DFT results

| formula | space group | case | theory | remark | energy relative to the P3m1 order with 25% unlike pairs [meV/atom] |
|---|---|---|---|---|---|
| C1 Hf1 N1 Ta1 | Pmn2<sub>1</sub> | - | PET-OMAD-S (machine-learned potential) | - | -4.356 |
| Ga4TeSe2S | P3m1 | P3m1 order with 0% unlike pairs | r²SCAN+D3(BJ) | doubtful: it includes the strain energy of another functional's geometry | 0.324 |
| As1 In2 P1 | P3m1 | P3m1 order with 38% unlike pairs | PBEsol | - | 0.077 |
| Ga3Al5N8 | P3m1 | P3m1 order with 12% unlike pairs | r2SCAN | doubtful: it includes the strain energy of another functional's geometry | -0.386 |
| MgCuO2 | P3m1 | P3m1 ordering, 38% unlike pairs | LDA | doubtful | -74.25 |
| magnesium zinc oxide (MgZnO<sub>2</sub>) | P3m1 | P3m1 order with 38% unlike pairs | PBE | - | -2.032 |
| Pt1 S1 Se1 | P-3m1 | P-3m1 order with 25% unlike pairs | r²SCAN+D3(BJ) | doubtful: it includes the strain energy of another functional's geometry | 2.159 |
| C2 Si1 Ti1 | P3m1 | P3m1 order with 38% unlike pairs | PET-OMAD-S (machine-learned potential) | - | 21.23 |
| InAlN2 | P3m1 | P3m1 order with 50% unlike pairs | PET-OMat-S (machine-learned potential) | - | 0.332 |
| C2 Si1 Ta1 | P3m1 | P3m1 order with 38% unlike pairs | PBE | - | 47.59 |
| C1 Mo1 N1 Nb1 | Pmn2<sub>1</sub> | - | PBEsol | doubtful: it includes the strain energy of another functional's geometry | 16.55 |
| magnesium zinc selenide (MgZnSe<sub>2</sub>) | P3m1 | P3m1 order with 12% unlike pairs | PBE | - | -1.667 |
| C2 Hf1 Si1 | P3m1 | P3m1 order with 38% unlike pairs | MACE-MPA-0 (machine-learned potential) | - | 52.53 |
| Hf1 S1 Se1 | P-3m1 | P-3m1 order with 38% unlike pairs | PBE+D3(BJ) | - | -2.688 |
| In4 S1 Se1 Te2 | P3m1 | P3m1 order with 12% unlike pairs | PBE+D3(BJ) | - | -0.721 |
| Al4TeSeS2 | P3m1 | P3m1 order with 12% unlike pairs | PET-OMAD-S+D3(BJ) (machine-learned potential) | - | -0.413 |
| S1 Se1 Zn2 | P6<sub>3</sub>mc | P3m1 order with 50% unlike pairs | PBE+D4 | doubtful: it includes the strain energy of another functional's geometry | 0.362 |
| Cd2 S1 Te1 | P3m1 | P3m1 order with 12% unlike pairs | PBEsol | - | -1.368 |
| magnesium manganese zinc oxide (Mg<sub>3</sub>MnZn<sub>2</sub>O<sub>6</sub>) | P3m1 | P3m1 order with 12% unlike pairs | PBE | doubtful: it includes the strain energy of another functional's geometry | -0.260 |
| In4 S1 Se2 Te1 | P3m1 | P3m1 order with 0% unlike pairs | LDA | doubtful: it includes the strain energy of another functional's geometry | 0.610 |
| In2 P1 Sb1 | P3m1 | P3m1 order with 12% unlike pairs | PBE | - | -1.337 |
| gallium aluminum nitride (GaAlN<sub>2</sub>) | P3m1 | P3m1 order with 50% unlike pairs | LDA | doubtful: it includes the strain energy of another functional's geometry | 0.175 |
| Cd2 S1 Se1 | P3m1 | P3m1 order with 12% unlike pairs | PET-MAD-S 1.6 (machine-learned potential) | - | -0.480 |
| HgZnSe2 | P3m1 | P3m1 order with 12% unlike pairs | Stillinger-Weber (force field) | - | -0.007 |
| indium scandium nitride (InScN<sub>2</sub>) | P3m1 | P3m1 order with 38% unlike pairs | r2SCAN | - | 7.421 |
| Ga4 S1 Se1 Te2 | P3m1 | P3m1 order with 0% unlike pairs | LDA | - | 0.055 |
| indium gallium phosphide (InGaP<sub>2</sub>) | P3m1 | P3m1 order with 50% unlike pairs | PET-MAD-S 1.6 (machine-learned potential) | - | 0.725 |
| C2 Si1 Sn1 | P6<sub>3</sub>mc | P3m1 order with 50% unlike pairs | PET-MAD-S 1.6 (machine-learned potential) | - | -6.320 |
| cadmium zinc sulfide (CdZnS<sub>2</sub>) | P3m1 | P3m1 order with 12% unlike pairs | PBE | - | -0.124 |
| Pt4 S3 Se5 | P3m1 | P3m1 order with 38% unlike pairs | SCAN | doubtful: it includes the strain energy of another functional's geometry | 2.106 |
| gallium aluminum arsenide (Ga<sub>3</sub>Al<sub>5</sub>As<sub>8</sub>) | P3m1 | P3m1 order with 38% unlike pairs | GFN1-xTB (tight binding) | - | -5.934 |
| As1 Ga2 Sb1 | P3m1 | P3m1 order with 50% unlike pairs | PET-OMat-S+D3(BJ) (machine-learned potential) | - | 1.317 |